| Formula | Space group | Case | Method | Remark | Result |
|---|---|---|---|---|---|
| orthorhombic ordered Ba₀.₅Sr₀.₅AlGeN₃ | Pmc2₁, No. 26 | (110) slab, against: GaN | band alignment (HSE06, as a correction to r²SCAN) | about 0.9 eV less on a face of like energy | barrier for electrons from GaN by HSE06 3.42 eV |
| orthorhombic LuMgAlO₄ | Pnma, No. 62 | (101) slab, against: GaN | band alignment (HSE06, as a correction to r²SCAN) | - | barrier for electrons from GaN by HSE06 1.31 eV; barrier for holes from GaN by HSE06 1.00 eV; limiting barrier from GaN by HSE06 at the most stable face 1.00 eV |